First-principles data

MgZnSe2 [P-4m2], Ag on Mg's site, an ordered alloy by r²SCAN+rVV10 → distance from the Ag atom to its nearest neighbour, Se (charge 0) 2.57 Å, displacement of the Ag atom from the lattice site (charge 0) 0.03 Å, distance from the Ag atom to its nearest neighbour, Se (charge -1) 2.62 Å, displacement of the Ag atom from the lattice site (charge -1) 0.01 Å